trigonal (SF₃)(BF₄) in P3₁, element: S
functional: BSE on r2SCAN
E_CBM − E_peak for the first S K-edge XANES peak (BSE): 8.0 eV
sulfur K-edge XANES linear dichroic signal: 1.06 Mb